MACE-MPA-0 (machine-learned potential) gives Fe2RuIr8 [C2/m] (remark: not the ground state) a compression modulus of 349 GPa.

PET-OMat-S (machine-learned potential) predicts that NbRb3SeSTe2 [Cm] has a compression modulus of 12 GPa.

SevenNet-l3i5 (machine-learned potential) gives Pt3Ti3Sc2Y [Amm2] a compression modulus of 111 GPa.

PET-OMat-S (machine-learned potential) predicts that AgCuHPS4 [P1] has a compression modulus of 31 GPa.

PET-MAD-S 1.6 (machine-learned potential) gives ordered Ga0.2Al0.8Sb [I-4m2] a compression modulus of 51 GPa.

PET-OMat-S (machine-learned potential) predicts that Co9Ir5 [P3m1] has a compression modulus of 196 GPa.

PET-MAD-S 1.6 (machine-learned potential) predicts that AlZn2Ti5 [I4/mmm] has a compression modulus of 107 GPa.

GGA-PBEsol gives vanadium digermanide (VGe2) [P6222] a compression modulus of 150 GPa.

GGA-PBEsol gives Sc6GeSe2S3 [C2/m] a compression modulus of 97 GPa.

PET-OMat-S (machine-learned potential) gives ordered Ta7Si0.5Ge0.5 [Cmmm] a compression modulus of 179 GPa.

GGA-PBEsol predicts that TlLa2NaSe4 [P2/m] has a compression modulus of 38 GPa.

r²SCAN gives Zn2ZrHf5O2 [Amm2] a compression modulus of 158 GPa.

HSE gives TaV2N3 [R32] a compression modulus of 371 GPa.

SevenNet-l3i5 (machine-learned potential) gives Ag2CsBrCl2 [Cmcm] a compression modulus of 8 GPa.

PET-OMat-S (machine-learned potential) predicts that SrGeN2 [I-42d] has a compression modulus of 103 GPa.

GGA-PBEsol predicts that CuCd2InS4 [I-42m] has a compression modulus of 69 GPa.